Within r2SCAN+rVV10, Ni2Sb2Se5 in C2/m is found to have a heat of formation of -0.29 eV per atom.
Within HSE06, Sr2LaCoO5 in Pna21 is found to have a heat of formation of -2.61 eV per atom.
Within r2SCAN, Ga3Al2N5 in P63mc is found to have a heat of formation of -1.04 eV per atom.
Al3C2N in P-6m2 was studied in r2SCAN, where its heat of formation equals -0.47 eV per atom.
Within r2SCAN, Ga4 Ge3 in C2/c, monoclinic is found to have a heat of formation of 0.04 eV per atom.
BaO in F-43m was studied in r2SCANh, where its heat of formation equals -2.66 eV per atom. When BaO (cubic, Fm-3m) is measured, the formation enthalpy is -558.1 kJ/mol (293 K).
Within r2SCAN, MnPdPt in Pmmm is found to have a heat of formation of -0.53 eV per atom.
Within r2SCAN, Co1 Ge1 Pd1 in Cmcm, orthorhombic (without spin polarization) is found to have a heat of formation of -0.05 eV per atom.
Li4As2O7 in P-1 was studied in r2SCAN, where its heat of formation equals -1.93 eV per atom.
Within r2SCAN, BiAuO2 in P21/m is found to have a heat of formation of -0.82 eV per atom.
Within r2SCAN+rVV10, Bi2 Ta1 Ti1 in P4bm, tetragonal is found to have a heat of formation of -0.10 eV per atom.
Be2 Mg2 N2 O1 in R-3m, rhombohedral was studied in r2SCAN, where its heat of formation equals -1.71 eV per atom.
C2 Ca1 O6 Sn1 in P2₁, monoclinic was studied in r2SCAN, where its heat of formation equals -1.88 eV per atom.
Within r2SCAN+rVV10, Mn2CrSbS6 in P1 is found to have a heat of formation of -0.75 eV per atom.
Fe1 S5 Y2 in P1, triclinic was studied in r2SCAN+rVV10, where its heat of formation equals -1.65 eV per atom.
Within r2SCAN+U, K1 O9 Os1 Sr2 Ti2 in P2₁/m, monoclinic is found to have a heat of formation of -2.83 eV per atom.